Calculated properties

With r²SCAN, we obtain for ZnCrMg$_{14}$ (Amm2, #38) a Fermi-level density of states of 0.32 per eV per atom.
With r²SCAN, we obtain for TiZr$_{2}$C$_{2}$ (C2/m, #12) a Fermi-level density of states of 0.35 per eV per atom.
With r²SCAN, we obtain for Mg3Cu5 (Cmmm) a Fermi-level density of states of 0.30 per eV per atom.
With r²SCAN, we obtain for YbPdSb (Pnma) a Fermi-level density of states of 0.91 per eV per atom.
With r²SCAN, we obtain for GaCa$_{2}$Ge$_{3}$ (Fmmm, #69) a Fermi-level density of states of 0.35 per eV per atom.
Calculations on Co$_{3}$Zr$_{4}$Ge (Pm, #6) with r²SCAN yield a Fermi-level density of states of 0.58 per eV per atom.
With r²SCAN, we obtain for VCeLaN$_{4}$ (Cmcm, #63) a Fermi-level density of states of 0.079 per eV per atom.
Calculations on CuIrLa$_{2}$Ge$_{4}$ (Amm2, #38) with r²SCAN yield a Fermi-level density of states of 0.33 per eV per atom.
Calculations on Hf2ZrPd3 (Cmmm) with r²SCAN yield a Fermi-level density of states of 0.88 per eV per atom.
Calculations on SrCu2SiP (I4mm) with r²SCAN yield a Fermi-level density of states of 0.22 per eV per atom.
With r²SCAN, we obtain for Zn$_{17}$Gd$_{2}$ (R$\bar{3}$m, #166) a Fermi-level density of states of 0.21 per eV per atom.
Calculations on Co$_{3}$Cu$_{6}$Y$_{3}$Ba$_{6}$O$_{22}$ (P2/m, #10) with r2SCAN+U yield a Fermi-level density of states of 0.093 per eV per atom.